Calculated properties

1. monoclinic Ge5Si3Sn4 (Cm), Ga replacing Sn (Ga(Sn)) (site 2 of 4), 12.5% Ga: LAK density of states N(E) averaged over approximately EF ± 0.4 eV 0.124 states/eV per atom
2. Cu2ZnGeTe4 (I-42m), Ti substituting for Zn, 1 in 4: r2SCAN meta-GGA substitution energy 0.05 eV
3. La2FeSnO6 (R-3), (11-20) surface, 8.7 Å film: HSE06 hybrid DFT (remark: not the ground state) largest on-site spin moment 4.154 Bohr magnetons
4. hexagonal Cu2PdSn2 (11-20) (P-6m2), 4.4 Å film: optB88-vdW work function 4.57 eV
5. orthorhombic Au2Ba3OSr (Immm): GGA-PBEsol mean atomic volume 30.7 A^3/atom
6. trigonal ClCs3F2 (10-10) (P-3m1), 11.4 Å film: r2SCAN+rVV10 theoretical minimum direct energy gap 4.811 eV
7. tetragonal Au2PtY (I-4m2), neutral vacant Au site (Va(Au)) (site 2 of 2), 36-atom cell, from the pure elements: HSE06 hybrid DFT (remark: doubtful: it includes the strain energy of another functional's geometry) E_form 1.24 eV
8. Zr2Nb2CN3 (R3m), (11-20) surface, 6.4 Å film: r2SCAN+D3(BJ)-ATM density of states N(E) averaged over approximately EF ± 0.2 eV 0.418 states/eV per atom
9. tetragonal C3Si2Ta (1 0 0) (I-4m2), 6.3 Å film: GGA-PBEsol CBM depth below vacuum 4.27 eV
10. tetragonal AgAl2Co (1 0 0) (I-4m2), 5.5 Å film: HSE06 hybrid DFT (remark: doubtful: it includes the strain energy of another functional's geometry) surface energy per unit area 1.62 J/m^2
11. monoclinic ordered Zr0.5Ti0.5TaSi4 (C2): WC density of states N(E) averaged over approximately EF ± 0.4 eV 0.417 states/eV per atom
12. orthorhombic GeRu4Si2Ti (Pmmm): r2SCAN meta-GGA enthalpy of formation -0.64 eV per atom
13. rhombohedral AgSbSn2 (R-3m): PET-OMat-S (machine-learned potential) elastic stiffness c44 30.28 GPa, Hill-averaged Poisson ratio 0.330, longitudinal sound speed in the polycrystalline material 3.028 km s⁻¹, S-wave velocity of the polycrystalline material 1.527 km s⁻¹, Debye temperature from elastic constants 169.9 K
14. monoclinic ordered Ga0.5Al0.5P (P21/m), Si replacing P (Si(P)) (next to 2 Al, 1 Ga and 1 P), 1 in 16: r2SCAN meta-GGA unit-cell edge length a 6.669 Å, b 3.864 Å, lattice constant c 6.854 Å, average bond length at the dopant site (4 nearest neighbors) 2.375 Å, atomic volume change ΔΩ/Ω0 0.615 %
15. HfIr2In (I4/mmm): MS-PBEl (remark: doubtful: it includes the strain energy of another functional's geometry) enthalpy of formation -0.65 eV per atom
16. MnSbTe, neutral antisite Te on the Sb sublattice (Te(Sb)) in a sheet, 36-atom cell: r2SCAN meta-GGA density of states N(E) averaged over approximately EF ± 0.4 eV 0.428 states/eV per atom, spin polarisation in the vicinity of the Fermi level 17.26 %, total magnetization of the cell 35.71 Bohr magnetons, largest on-site spin moment 3.518 Bohr magnetons
17. ScTlGeBr6 (P312): GGA-PBEsol hole effective mass mh* harmonically averaged over directions 2.332 m0, isotropic shear modulus μ (Hill approximation) 6.08 GPa, isotropic Young's modulus in the Voigt–Reuss–Hill (VRH) scheme 16.27 GPa, elastic stiffness c11 34.14 GPa, elastic stiffness c12 20.78 GPa
18. YAg2Al2 (P4/nmm): PET-OMAD-S (machine-learned potential) enthalpy of formation -0.37 eV per atom
19. orthorhombic AuBiCa (Cmc21), Cd replacing Au (Cd(Au)), 1 in 8: PET-OMat-S (machine-learned potential) substitution energy 0.72 eV
20. monoclinic ordered Pb4Se1.5S1.5 (C2/m): optB86b-vdW density of states N(E) averaged over approximately EF ± 0.4 eV 0.355 states/eV per atom
21. Rb3LuSc2Po6 (C2/m): LC-ωPBE theoretical band gap 5.61 eV
22. HgTl2SnI4 (C2/m): r2SCAN+D3(BJ)-ATM (remark: doubtful: it includes the strain energy of another functional's geometry) enthalpy of formation -0.73 eV per atom
23. Co2PtNi6 (C2/m): GGA-PBEsol density of states N(E) averaged over approximately EF ± 0.4 eV 1.308 states/eV per atom, spin polarisation in the vicinity of the Fermi level -63.37 %, largest on-site spin moment 1.776 Bohr magnetons
24. monoclinic GeSc4Te4 (1 1 0) (C2/m), 11.3 Å film: r2SCAN meta-GGA CBM depth below vacuum 4.21 eV
25. monoclinic ordered Ba0.5Sr0.5TaNO2 (Cm): SOGGA11-X R at 589 nm 16.72 %, real refractive index (589 nm) 2.384, extinction coefficient k at 589 nm 0.000, real refractive index (193 nm) 2.484, extinction coefficient k at 193 nm 0.895
26. Nb5Mo (P4/mmm), (110) surface, 9.2 Å film: r2SCAN+SOC work function 4.52 eV
27. Pd9AgSn2 (P4/mmm): r2SCAN meta-GGA unit-cell edge length a 4.019 Å, lattice constant c 11.77 Å
28. Eu2Zn4SiGe3 (Amm2): GGA-PBEsol (remark: doubtful: the cell and its end members may not have kept one structure) mixing energy relative to EuZn2Si2 and EuZn2Ge2 in the I4/mmm structure 2.189 meV per atom
29. BaB6 (Pm-3m), (311) surface, 3.8 Å film: HSE06 hybrid DFT CBM depth below vacuum 3.17 eV
30. Ti2NbCN2 (I4/mmm), (001) surface, 12.8 Å film: DFT-LDA density of states N(E) averaged over approximately EF ± 0.2 eV 0.336 states/eV per atom
31. monoclinic AgITe (1 0 0) (C2/m), 10.9 Å film: r2SCAN meta-GGA CBM depth below vacuum 5.00 eV
32. Sc8Pt4Cu2ZnCd (P2/m): GGA-PBEsol density of states N(E) averaged over approximately EF ± 0.4 eV 0.661 states/eV per atom, isotropic shear modulus μ (Hill approximation) 42.65 GPa, isotropic Young's modulus in the Voigt–Reuss–Hill (VRH) scheme 114.5 GPa, frequency of the highest optical mode at Γ in the computed cell 272.1 cm^-1, mixing energy relative to Sc4Pt2CuZn and Sc4Pt2CuCd in the R-3m structure 1.158 meV per atom, Hill-averaged Poisson ratio 0.342